DFT results

Formula  Space group  Theory  Result
TiRhCuZn  F-43m  r²SCAN  optical dielectric constant (real part, 633 nm) 5.5; absorptive part ε_2 of the complex permittivity for 633 nm light 23
La₉AlSn₂  P4/mmm, no. 123  r²SCAN  ΔE_f -0.4 eV per atom
Ca₂CdCl₆  C2/m, no. 12  r2SCAN+rVV10  in-plane electron effective mass 0.51 m_e; electron DOS mass m_de 0.54 m_e; conduction-band effective DOS at room temperature 1e+19 cm^-3; energy offset of the second conduction band from the first 1.50 eV; valence-band hole effective mass 2.5 m_e; effective mass of holes within the layers 4.3 m_e
NaErWMoO₈  I4̄, no. 82  r²SCAN  V/N 12 Å^3/atom
VPdAu  I4mm, no. 107  r²SCAN  electronic DOS at the Fermi energy 0.42 per eV per atom
C₁₄H₁₈Cl₂N₂S₂  P2₁/c, no. 14  r2SCAN+rVV10  calculated E_g^dir 2.36 eV
Zn₄Ga₅Al  P1̄, no. 2  r²SCAN  stiffness matrix element C45 -10.1 GPa; stiffness matrix element C46 8.3 GPa; stiffness matrix element C56 -7.2 GPa
Y4C2TeSe  P-6m2  r²SCAN  d_NN(Y–C) 2.56 angstrom; d_NN(Y–Se) 2.95 angstrom; d_NN(Y–Te) 3.11 angstrom
Ni₇Si₈  P2/m, no. 10  r²SCAN  average QTAIM charge of Ni -0.53 e; average QTAIM charge of Si 0.46 e
Ti6SiBi2  P-62m  r²SCAN  electron occupation of the 3d subshell per titanium atom 3.0; centre of gravity of the occupied Ti 3d states with respect to the Fermi energy -1.65 eV; electron occupation of the 3p subshell per silicon atom 3.2; centre of gravity of the occupied Si 3p states with respect to the Fermi energy -3.36 eV; electron occupation of the 6s subshell per bismuth atom 1.6; centre of gravity of the occupied Bi 6s states with respect to the Fermi energy -12.14 eV
Co₂NiRh  I4̄m2, no. 119  r²SCAN  abs. cross section per particle volume (small sphere in water, 400–700 nm) 11 μm²/μm³; abs. cross section per particle volume (small sphere in water, 700–1350 nm) 3.7 μm²/μm³
YMnPd₆  P4/mmm, no. 123  r²SCAN  ΔE_f -0.6 eV per atom